Computed values

| crystal | symmetry | system | theory | remark | result |
|---|---|---|---|---|---|
| amorphous In-Ga-Zn oxide (In:Ga:Zn = 1:2:1) | - | Ga atom (bonded to 4 O; 3.15 Å from the defect) at interstitial H (charge +1; as a hydroxyl; nearest metals Ga at 2.3 Å, Ga at 2.6 Å, In at 2.7 Å, Ga at 2.8 Å and In at 3.0 Å) | r2SCAN | such values missed their lab check; a learned potential made the glass; the sign means little, as η is near 1 | ⁷¹Ga quadrupolar coupling constant C_Q -17.3 MHz; electric-field-gradient (EFG) asymmetry η 0.95 |
| the reaction SiH3CH3* → CH3* + SiH3* on Si-terminated tetragonal MoSi2(112) precovered with 3.6 (Cp) per nm² | - | 1.65 nm² cell | RPBE//rev-vdW-DF2 | the barrier may be too high, as the path starts above the reactants' lowest state; the layer rearranges into a higher form than its reference, and a lower one may exist; the search may have missed a lower arrangement of the layer; the clean surface was searched harder than the layer; the clean surface's cell may differ in width; it binds differently on the clean surface | TS energy shift, covered minus clean surface, gas-referenced 1.73 eV |
| fluorinated bixbyite In2O3(111), with 3.4 F per nm² | - | ligand transfer F* + AlCl(CH3)2 → Cl* + AlF(CH3)2, which hands Cl to a top In atom (originally bonded to 3 O and 3 F), 1.78 nm² cell | RPBE//r²SCAN+rVV10 | not checked against measurements | energy of the deepest minimum found relative to the separated reactants -1.38 eV; reaction energy from the strongest-bound state located to the separated products 0.99 eV |
| monoclinic (P21/c) HfO2 with La on 6.25% of the cation sites and compensating vacancies on 1.56% of the O sites, with the dopants filling adjacent cation planes in turn, normal to the polar phase's b axis | - | stress-free, Hf30La2O63 cell | r2SCAN | not checked against measurements | relative energy with respect to the ferroelectric Pca2_1 phase -37.3 meV per formula unit |
| amorphous oxide of Ga and Zn in the atomic ratio 1:5 | - | Zn atom (bonded to 4 O; 3.84 Å from the defect) at an O vacancy holding one H (charge +1; as H on metal; the missing O was bonded to 1 Ga and 2 Zn; nearest metals Zn at 1.7 Å, Zn at 1.9 Å, Ga at 2.4 Å, Zn at 2.8 Å and Zn at 2.8 Å) | r2SCAN | such values missed their lab check; a learned potential made the glass | ⁶⁷Zn C_Q -15.4 MHz; electric-field-gradient (EFG) asymmetry η 0.66 |
| amorphous oxide of Ga and Zn in the atomic ratio 2:1 | - | O atom (bonded to 2 Ga and 1 Zn at 1.84 to 1.99 Å) (the higher in coupling of 2 such), melt-quench model no. 4, without defects | r2SCAN | such values missed their lab check; a learned potential made the glass | ¹⁷O NMR quadrupolar coupling parameter C_Q 5.12 MHz; electric-field-gradient (EFG) asymmetry η 0.71 |
| Mo at the Σ9 (221)[1-10] symmetric tilt grain boundary in fcc Rh | - | substituting for Rh 0.6 Å from the boundary plane, one solute atom per 0.87 nm² | r2SCAN | this method missed its lab check | solute segregation energy, referenced to a substitutional site in bulk Rh (negative values favour segregation) 0.11 eV |
| reaction Ru(cyclo[CCHCHCHCHCH])(chd)* → Ru(chd)* + cyclo[CCHCHCHCHCH]* on Ru(0001) precovered with 7.5 CO per nm² | - | 1.59 nm² cell, chd: 1,3-cyclohexadiene | optB88-vdW//rev-vdW-DF2 | the same calculation in rev-vdW-DF2 missed its lab check on clean surfaces' barriers; an adsorbate's ring lies on the surface, and has nearly left its metal | forward activation barrier from the adsorbed reactant 0.63 eV |
| cubic AlAs8Ga7 | F-43m, no. 216 | Al-site Re, ordered structure, atoms exchanged with the bulk elements | r²SCAN with HSE06 band edges | not checked against measurements | E_form (E_F at midgap) 3.45 eV; stable charge state q at midgap E_F 0.00 e |
| the reaction HCHO* → CH2* + O* on Ir(111) precovered with 1.9 (Cp) per nm² | - | 1.61 nm² cell | rev-vdW-DF2 | the layer has a lower arrangement that the search missed | C-O bond length in the transition state (breaking bond) 2.17 angstrom; magnitude of the TS imaginary frequency with the slab atoms held fixed 348 cm⁻¹; net adsorbate charge at the transition state from Bader analysis -0.78 e; ZPVE correction to the forward barrier height -0.08 eV |
| Sn(OH)3-NHSn(OH)3 + HF reaction in water (Sn–N cleavage, cluster model of an oxidized Sn nitride surface) | - | 3 additional explicit waters, etchant concentration 1 mol/L, via initial coordination of the entering group to the metal | B3LYP-D4/C-PCM | this method missed its lab check; the metal has fewer neighbors than in many solids, so may react far more easily than its film; the metal may hold too few waters; ωB97M-V's barriers on metals are below measured ones; forms with a further bridge, which can be much lower, were left out | free-energy increase ΔG at 25 °C between the two states identified by ωB97M-V as setting the barrier 69.8 kJ mol⁻¹ |
| aqueous Si(SiH3)3-H + H2O reaction (Si-H cleavage, Si cluster model) | - | adduct-free direct route in pure H₂O, 2 explicit waters in addition to the reactants | r²SCAN-D4/SMD//B3LYP-D4 | this method missed its lab check; the change with temperature is unreliable | log10 of the per-bond transition state theory rate in s⁻¹ at 80 °C in pure H2O -8.1; log10 of the per-bond transition state theory rate in s⁻¹ at 160 °C in pure H2O -5.8 |
| tetragonal SiTa2 | I4/mcm, no. 140 | freestanding NW (wire axis ∥ [110], D = 0.84 nm), 30 atoms/cell, cell formula Ta20Si10 | RPBE on rescaled r²SCAN geometries | this method missed its lab check on elements' work functions; partly reconstructed from the ideal cut | work function Φ 3.85 eV |
| cubic Mo3Si | Pm-3n, no. 223 | Si-site Cd | r2SCAN | - | Cd Bader charge -0.39 e; atomic magnetic moment of cadmium 0 μB; relaxation volume 6.6 Å^3; nearest Cd–Mo separation 2.79 angstrom |
| first transition state in the aqueous cleavage of the Si-H bond of Si(OSiH3)(SiH3)2-H (a cluster model of silicon's native oxide) by water (helped by NH3) | - | 3 further explicit waters, etchant at 1 mol/L, associative path; at this point: Si-O forms and H transfer | ωB97M-V/SMD//B3LYP-D4 | - | Si-H WBO (bond to leaving group) 0.92; q_IAO(central Si) 0.65 e; IAO partial charge of the leaving hydrogen atom -0.14 e; Wiberg index for the partially formed Si-O bond 0.22 |
| amorphous oxide of In and Ga in the atomic ratio 1:2 | - | In atom (with a share of the trapped electrons; neighbours O at 2.18, 2.20, 2.35 and 2.49 Å; nearest metal In at 2.78 Å; 4.08 Å from the defect) at interstitial H (charge -1; as a hydroxyl; nearest metals Ga at 2.3 Å, Ga at 2.5 Å, Ga at 2.5 Å, Ga at 2.6 Å and In at 3.0 Å) | HSE06 ΔSCF on r²SCAN geometries | not checked against measurements; a learned potential made the glass; metals trap two of the electrons, and in HSE06 such forms are almost never as stable as charge +1; includes a lasting rearrangement of the glass; without the cell's charged background, about 0.2 eV higher per unit of positive charge | In 3d XPS binding energy shift vs. the mean over In atoms in the defect-free film -0.59 eV |
| gas-phase formation of AlH(CH3)Cl and Sn(CH3)Cl3 from AlH(CH3)2 and SnCl4 via ligand exchange | - | - | r²SCAN-D4//ωB97X-D3(BJ) | not checked against measurements | reaction enthalpy ΔH_r (298 K) -101.1 kJ mol⁻¹ |
| initially bare monoclinic HfO2(-111), then modified (O replaced by 2 Cl: 3.1 per nm²) | - | recoil ejection of HfCl from the surface, kick along the outward normal to the group HfCl as a whole with ligands that it shared with its neighbours, which has 4 Hf-O, 1 Hf-Cl and 1 Cl-Hf bonds to the surface and whose Hf lies 2.33 Å below the highest atom, 1.31 nm² cell at 0 K, one trajectory after a recoil of 25.31 eV, the departing fragment being the kicked atoms with any ligands that hung on them, less any that have broken away | r²SCAN molecular dynamics | - | upward displacement of the departing fragment at t = 101.2 fs 3.51 angstrom; upward displacement of the departing fragment at t = 127.43 fs 4.03 angstrom; upward displacement of the departing fragment at t = 155.63 fs 4.50 angstrom; upward displacement of the departing fragment at t = 195.96 fs 5.03 angstrom; upward displacement of the departing fragment at t = 235.58 fs 5.51 angstrom; upward displacement of the departing fragment at t = 284.21 fs 6.01 angstrom |
| H diffusion into the Mo(111) surface | - | weakest-bound of 5 H adatoms per supercell (9.7 atoms/nm²), from its preferred subsurface site in the top 2.15 Å to its preferred site 2.15 to 4.3 Å below the surface, others still adsorbed | RPBE on rescaled rev-vdW-DF2 geometries | not checked against measurements | effective barrier for the overall process, ZPE not included 0.18 eV |
| bilayer of GaSe-type Ga2SeTe (Se-Ga-Ga-Te from the bottom) in AbbA CaaC stacking | - | stacking notation starts at the bottom, capitals mark anions | optB86b-vdW | not checked against measurements; sensitive to the choice of valence shells | relative stacking energy (AbbA BccB set to zero) 7.07 meV per unit cell; d_int (distance between the layers' facing atomic planes) 3.328 angstrom |
| reaction CpIn(g) + CH3CH2OH(g) → In(CH3CH2O)(g) + C5H6(g) | - | - | PBE0-D3(BJ)//ωB97X-D3(BJ) | the same calculation in ωB97M-V missed its lab check on activation energies; the saddle lies below the separated products | enthalpic barrier at 298 K from infinitely separated reactants along the singlet reaction path 48.3 kJ mol⁻¹ |
| Hf0.5Zr0.5O2/SiO2 on Si(001) | - | Si dangling bond (backed by three Si) (charge 0; spin moment 1 μB; 0.6 Å into the Si from the Si/SiO2 interface at the channel's upper face; nearest its centre are Si at 0.0 Å, Si at 2.3 Å and Si at 2.4 Å) in a stack | PBEsol on HSE06 geometries | atoms' shifts narrowly missed their lab check; one small model of the interface | initial-state O 1s binding energy shift due to the defect, for a single atom 4.4 Å from the defect centre 0.00 eV |
| rutile O2Ti | - | Ti-site Mn, charge -1, spin 2, about D2h symmetry, nucleus: O with 2 Ti at 1.89 to 1.98 Å and 1 Mn at 1.95 Å, 1.95 Å from the atom with the most spin, mean of 4 alike | r²SCAN on HSE06 geometries | in a test radical the isotropic part was over 25% off the all-electron value | ¹⁷O hyperfine coupling (A_xx + A_yy + A_zz)/3 -2.05 MHz; anisotropic part b of the ¹⁷O hyperfine interaction (A∥ = a_iso + 2b) 1.62 MHz |
| otherwise hydrogen-terminated Si(110) surface | - | band of the bend of SiH bonded to Ge and two Si (2 modes per cell) at the reacting site before the step Br* + H* → HBr(g) (at two bonded surface atoms (Ge-Br and Ge-H)), simulation cell of 1.3 nm² | PBEsol | not checked against measurements; rough, from few k-points | I_IR per cell (in-plane, x + y) 690 km/mol |